Simulation summary

LDA run on tetragonal TiVO₄ (space group I4̄m2) finished: magnetic moment = 0.15 Bohr magnetons per atom
rev-vdW-DF2 run on monoclinic SnZrV₂Se₈ (space group P2/m), 1 GPa finished: magnetic moment = 0.18 Bohr magnetons per atom
PBEsol run on rhombohedral Y₃Co₇Pt₂ (space group R3̄m) finished: magnetic moment = 0.70 Bohr magnetons per atom
WC+U run on beta-Mn2V2O7 (space group C2/m), -0.8% biaxial strain in the (001) plane finished: magnetic moment = 0.91 Bohr magnetons per atom
r²SCAN run on Fe2Pd3Pt2Ni (space group Amm2) finished: magnetic moment = 1.04 Bohr magnetons per atom
HSE06 run on Ru6Cu2IrCo6 (space group Cm) (remark: not the ground state) finished: magnetic moment = 1.43 Bohr magnetons per atom
r²SCAN run on tetragonal Mn₂IrCo₃Ga₂ (space group P4̄m2) finished: magnetic moment = 1.13 Bohr magnetons per atom
HSE06 run on tetragonal Pd₄Ni₄Pt (space group I4/mmm) finished: magnetic moment = 0.61 Bohr magnetons per atom
r²SCAN run on tetragonal MnFe₄Co₂Pt (space group I4/mmm) finished: magnetic moment = 2.43 Bohr magnetons per atom
HISS run on orthorhombic Mn₂Co₃Au₃ (space group Pmmm), lattice parameters set to Mn₂Pd₃Au₃ values (remark: doubtful: the cell isn't fully relaxed) finished: magnetic moment = 1.93 Bohr magnetons per atom
MS-PBEl run on C16H28CuN2O2 (space group C2/c) finished: magnetic moment = 0.02 Bohr magnetons per atom
BEEF-vdW run on rhombohedral MnPb₃O₈ (space group R3̄m) (remark: doubtful: it relaxed to a cell whose proportions differ from the given one's by over 8%) finished: magnetic moment = 0.25 Bohr magnetons per atom